{"formula": "ZrO2, polar orthorhombic phase (Pca21)", "case": "(011) film, -2% biaxial strain, single domain, axis 1 = long axis, axis 3 ∥ P (fluorite reference)", "xc": "DFT-LDA", "remark": "not checked against measurements", "elastic constant C11 [GPa]": 448, "elastic constant C22 [GPa]": 425, "elastic constant C33 [GPa]": 381, "elastic constant C23 [GPa]": 147, "elastic constant C13 [GPa]": 150, "elastic constant C12 [GPa]": 196}
{"formula": "polar orthorhombic (Pca21) HfO2", "case": "(111) film at -3% biaxial strain, single domain, axis 1 the long one and 3 along the polarization as counted from fluorite", "xc": "GGA-PBEsol", "remark": "not checked against measurements", "elastic constant C11 [GPa]": 460, "elastic constant C22 [GPa]": 422, "elastic constant C33 [GPa]": 391, "elastic constant C23 [GPa]": 146, "elastic constant C13 [GPa]": 153, "elastic constant C12 [GPa]": 199}